Calculated properties

Measurements on BiFeO3 (R3c) find a spontaneous polarisation of 100 μC/cm² (distorted perovskite, approximate). According to r2SCAN+U, at 0 K, by one route, rhombohedral BiFeO3 in R3c has a spontaneous polarization of 103.8 μC/cm2.